Computed values

S1 Se3 Sn1 Ti1 (Cm, #8), ε_biax = +1% in the (100) plane | r²SCAN+D3(BJ) | density of states within about 0.2 eV of the Fermi level 0.258 states/eV per atom | energy relative to the unstrained cell 1.391 meV/atom | mean in-plane stress, positive in tension 0.937 GPa
RaSr2RhO5 (Immm), on the lattice of BaSr2RhO5 | OFR2 (remark: doubtful: the average over energy may be far from the value at the Fermi level itself, and can even change the other way) | density of states within about 0.2 eV of the Fermi level 0.449 states/eV per atom
Hf1 S3 Te3 Zr2 (Cm, #8), ε_biax = -1.2% in the (001) plane | LDA | density of states within about 0.2 eV of the Fermi level 0.191 states/eV per atom
Ba1 Bi1 Mo1 O6 (P312, #149) | r2SCAN | density of states within about 0.2 eV of the Fermi level 0.298 states/eV per atom
B3 Fe2 Ru1 (R32, #155) | HSE06 | density of states within about 0.2 eV of the Fermi level 0.253 states/eV per atom
FeSn2 (I4/mcm) | r²SCAN+SOC | density of states within about 0.2 eV of the Fermi level 0.447 states/eV per atom | largest spin moment on one atom 2.160 μB | largest orbital moment on one atom, in size 0.071 μB; vs measured: ordered moment 1.64 μB (C16 (CuAl2 type), for Fe, 5 K)
In1 Mn2 Rh3 (P4/mmm, #123) | LAK | density of states within about 0.2 eV of the Fermi level 0.612 states/eV per atom | spin polarisation near the Fermi level 51.18 % | largest spin moment on one atom 3.897 μB
Ge4 Ti1 V1 (F222, #22), ε_biax = +0.8% in the (001) plane | PBEsol | density of states within about 0.2 eV of the Fermi level 0.458 states/eV per atom | energy relative to the unstrained cell 1.413 meV/atom | mean in-plane stress, positive in tension 1.978 GPa
C4 O1 Zr5 (R-3m, #166) | HSE06 | density of states within about 0.2 eV of the Fermi level 0.249 states/eV per atom
Co4 Rh1 Ti3 (R-3m, #166) | r2SCAN | density of states within about 0.2 eV of the Fermi level 0.704 states/eV per atom | shear modulus (Hill average) 61.72 GPa | Young's modulus (Hill average) 168.7 GPa | elastic constant C11 333.7 GPa | elastic constant C12 183.6 GPa | elastic constant C13 134.2 GPa
La3Ni4Ga2 (C2/m), +1.6% biaxial strain in the (100) plane | PBEsol | density of states within about 0.2 eV of the Fermi level 0.774 states/eV per atom | energy relative to the unstrained cell 2.819 meV/atom | mean in-plane stress, positive in tension 1.675 GPa
C1 Mo2 P2 Sr2 (C2/m, #12), lattice fixed to that of Sr2Mn2CP2 | optB88-vdW | density of states within about 0.2 eV of the Fermi level 0.598 states/eV per atom
Ag7 Ga1 (Pmmm, #47) | HSE12s | density of states within about 0.2 eV of the Fermi level 0.241 states/eV per atom
C1 Co2 Mg1 Rh1 (P4/mmm, #123) | mBEEF | density of states within about 0.2 eV of the Fermi level 0.290 states/eV per atom | spin polarisation near the Fermi level -8.14 % | largest spin moment on one atom 0.742 μB
Ag1 Si1 Zr1 (I4/mmm, #139) | PBEsol | density of states within about 0.2 eV of the Fermi level 0.282 states/eV per atom
Nb5 Se4 (I4/m, #87), uniaxially strained by -0.75% along [100] | r2SCAN | density of states within about 0.2 eV of the Fermi level 0.515 states/eV per atom | energy relative to the unstrained cell 0.275 meV/atom | uniaxial stress, positive in tension -0.610 GPa